With r2SCAN, we obtain for monoclinic TiO2 (C2/m, no. 12) a static dielectric constant ε_0 of 53. As measured, TiO2 (phase not stated) has a static permittivity of 100 (typical value).
With PBEsol, we obtain for monoclinic SrSc2O4 (P2_1/m, no. 11) a static dielectric constant ε_0 of 16.
Calculations on Mg2CuGaSe4 (I-42m) (+2.4% uniaxial strain along [110], other dimensions held) with PBEsol (remark: doubtful) yield a static dielectric constant ε_0 of 10.
Calculations on MgCdPt2O6 (R3) with r2SCAN (remark: doubtful) yield a static dielectric constant ε_0 of 14.
With PBEsol, we obtain for orthorhombic Ga2BP3 (Cmc2_1, no. 36) (-0.75% uniaxial deformation along [010]) a static dielectric constant ε_0 of 12.
Calculations on monoclinic Lu2B2O4SeS (Cm, no. 8) with PBEsol yield a static dielectric constant ε_0 of 11.
Calculations on triclinic YLu2ScO6 (P1, no. 1) with PBEsol yield a static dielectric constant ε_0 of 13.
Calculations on trigonal CsLiTeCl6 (P312, no. 149) (under 2 GPa) with PBEsol yield a static dielectric constant ε_0 of 8.